Calculated properties

cadmium germanium nitride (space group I-42d, tetragonal), zinc incorporated on the cadmium sublattice, 1 in every 10 substituted | r2SCAN | lattice constant a 4.880 Å | lattice constant c 8.655 Å | mean distance from the doped site to its 4 nearest neighbours 2.112 Å | change in volume per atom -1.285 %
ordered Zr0.5Ti0.5NbN2 (space group P3m1, trigonal) | r2SCAN | lattice constant a 3.014 Å | lattice constant c 10.88 Å
ZrTaC2 (space group R-3m, rhombohedral), hafnium incorporated on the zirconium sublattice, 1 in every 8 substituted | r2SCAN | lattice constant a 3.234 Å | lattice constant c 31.74 Å | mean distance from the doped site to its 6 nearest neighbours 2.313 Å | change in volume per atom -0.275 %
Mn3TeO8 (space group C2/m), N substituting for O (site 1 of 3), 12.5% N | r2SCAN+rVV10 (remark: not the ground state) | lattice constant a 9.279 Å | lattice constant b 5.863 Å | lattice constant c 4.639 Å | mean distance from the doped site to its 3 nearest neighbours 1.914 Å | change in volume per atom 1.245 %
HfZrTiN3 (space group P-6m2), Sn substituting for Hf (site 1 of 2), 1 in 8 | r2SCAN | lattice constant a 3.095 Å | lattice constant c 16.14 Å | mean distance from the doped site to its 6 nearest neighbours 2.313 Å | change in volume per atom 0.690 %
NbAl5 (space group C2/c), Zr substituting for Nb, 1 in 6 | r2SCAN | lattice constant a 8.710 Å | lattice constant b 5.020 Å | lattice constant c 9.353 Å | mean distance from the doped site to its 12 nearest neighbours 2.881 Å | change in volume per atom 1.358 %
ordered Hg0.5Zn0.5SnSb2 (space group I-4, tetragonal) | r2SCAN | lattice constant a 6.428 Å | lattice constant c 12.85 Å
CuAuSn (space group F-43m, cubic) | r2SCAN | lattice constant a 6.103 Å
ordered PbZr0.5Ti0.5O3 (space group Cm, monoclinic), antimony incorporated on the zirconium sublattice, 1 in every 4 substituted | r2SCAN | lattice constant a 5.957 Å | lattice constant b 5.795 Å | lattice constant c 7.986 Å | mean distance from the doped site to its 6 nearest neighbours 2.087 Å | change in volume per atom -0.209 %
Cs2Ba3Cu2Sb2S10 (space group P-1), P substituting for S (site 1 of 5), 1 in 20 | HSE06 | lattice constant a 7.523 Å | lattice constant b 9.023 Å | lattice constant c 9.469 Å | mean distance from the doped site to its 3 nearest neighbours 2.366 Å | change in volume per atom 0.852 %
tricalcium tungstate (space group R-3, rhombohedral), bromine incorporated on the oxygen sublattice (site 2 of 2), 1 in every 24 substituted | HSE06 | lattice constant a 9.446 Å | lattice constant c 11.12 Å | mean distance from the doped site to its nearest neighbour 2.758 Å | change in volume per atom 3.007 %
MoNi2, (001) slab, ~8 Å thick ({0001} of the parent hexagonal lattice) | PBEsol | lattice constant a 4.464 Å | lattice constant b 7.663 Å | mean distance to the nearest neighbour 2.503 Å | height between the outermost atoms 6.177 Å
PtNi2Al3 (space group Pmmm) | r2SCAN | lattice constant a 2.941 Å | lattice constant b 5.848 Å | lattice constant c 8.831 Å
SrRhAl4Si2 (space group P4/mmm, tetragonal) | r2SCAN | lattice constant a 4.202 Å | lattice constant c 8.318 Å
cubic iron monogermanide | r2SCAN | lattice constant a 4.720 Å | density 8.114 g/cm³ | mean distance to the nearest neighbour 2.370 Å | mean distance from Ge to its 13 nearest neighbours 2.712 Å; vs experiment: a = 4.7 Å (B20)
Ba4Ru3O10 (space group Cmce, orthorhombic), chlorine incorporated on the oxygen sublattice (site 1 of 4), 1 in every 20 substituted | r2SCAN | lattice constant a 5.870 Å | lattice constant b 13.35 Å | lattice constant c 13.40 Å | mean distance from the doped site to its 2 nearest neighbours 2.376 Å | change in volume per atom 4.457 %
ordered Cd0.5Zn0.5S0.75Se0.25 (space group Fmm2, orthorhombic), chlorine incorporated on the sulfur sublattice (site 2 of 2), 1 in every 12 substituted | r2SCAN | lattice constant a 7.995 Å | lattice constant b 8.097 Å | lattice constant c 11.66 Å | mean distance from the doped site to its 4 nearest neighbours 2.673 Å | change in volume per atom 2.084 %
Co2PdNi (space group P-6m2), Ga substituting for Ni, 12.5% Ga | PBEsol | lattice constant a 2.571 Å | lattice constant c 16.38 Å | mean distance from the doped site to its 12 nearest neighbours 2.568 Å | change in volume per atom 0.752 %
Ti2Ag (space group I4/mmm, tetragonal), rhenium incorporated on the titanium sublattice, 1 in every 18 substituted | r2SCAN | lattice constant a 2.837 Å | lattice constant c 12.56 Å | mean distance from the doped site to its 12 nearest neighbours 2.839 Å | change in volume per atom -1.347 %
ZrFe3B2 (space group P6/mmm, hexagonal) | PBEsol | lattice constant a 4.845 Å | lattice constant c 3.028 Å | density 7.562 g/cm³ | mean distance to the nearest neighbour 2.184 Å | mean distance from Fe to its 4 nearest neighbours 2.061 Å
ordered SrSe0.8Te0.2 (space group I4/m, tetragonal) | HSE06 | lattice constant a 10.05 Å | lattice constant c 6.374 Å | density 4.550 g/cm³ | mean distance to the nearest neighbour 3.111 Å | shortest distance between two atoms 3.093 Å
SrMgAlSn2 (space group I-4m2), Bi substituting for Sn, 1 in 10 | r2SCAN | lattice constant a 4.525 Å | lattice constant c 13.41 Å | mean distance from the doped site to its 5 nearest neighbours 3.021 Å | change in volume per atom 1.316 %
PtTe5 (space group P2/m, monoclinic) | r2SCAN | lattice constant a 5.209 Å | lattice constant b 4.130 Å | lattice constant c 8.404 Å | density 7.651 g/cm³ | mean distance to the nearest neighbour 2.777 Å | β of the conventional cell 90.58 °
α-molybdenum(IV) telluride, selenium incorporated on the tellurium sublattice, 25% Se substitution | r2SCAN+rVV10 | lattice constant a 3.481 Å | lattice constant c 13.90 Å | mean distance from the doped site to its 3 nearest neighbours 2.559 Å | change in volume per atom -5.306 %